First-principles data

Q: What does r²SCAN+U give for Pb2MnWO6 [R3]?
A: The E_f is -1.88 eV atom⁻¹.

Q: What does r2SCAN meta-GGA give for Ba2FeOsO6 [Fm-3m]?
A: The E_f is -2.21 eV atom⁻¹.

Task: estimate the DFT (PBE) result for LuZrCl7 [P-1].
Answer: E_f -2.02 eV atom⁻¹

Task: estimate the r²SCAN+rVV10 result for Sc3C2Cl [P-3m1].
Answer: E_f -1.25 eV atom⁻¹

Task: estimate the DFT (PBE) result for LiBaInP2 [P3m1].
Answer: E_f -0.75 eV atom⁻¹

Task: estimate the r2SCAN meta-GGA result for NaSi2BO6 [C2].
Answer: E_f -2.79 eV atom⁻¹

Task: estimate the r2SCAN meta-GGA result for Ni3SnSi2 [Cmc2_1].
Answer: E_f -0.36 eV atom⁻¹

Task: estimate the r2SCAN meta-GGA result for Ca5Pt2Al [I4/mcm].
Answer: E_f -0.53 eV atom⁻¹

Task: estimate the r2SCAN meta-GGA result for Ni9ZnAs2 [I4/mmm].
Answer: E_f -0.11 eV atom⁻¹

Task: estimate the DFT (PBE) result for La2YSe3Cl3 [P-62m].
Answer: E_f -2.15 eV atom⁻¹

Q: What does r²SCAN+U give for V(BF4)F [C2/c]?
A: The E_f is -3.02 eV atom⁻¹.

Task: estimate the HSE06 hybrid DFT result for Ba2HfF8 [Pnma].
Answer: E_f -4.07 eV atom⁻¹